DFT results

[r2SCAN meta-GGA] Tl2Pt(CN)4 [P-1]: density = 5.69 g/cm³, cohesive energy = 5.26 eV/atom [measured: Tl2Pt(CN)4 (phase not stated): density 5.44 g/cm³ (single crystal, X-ray density from cell volume, orthorhombic, X-ray diffraction)]
[r²SCAN+U] CuMnF4 [Pc]: largest atomic moment = 4.21 μB, magnetisation = 0.67 T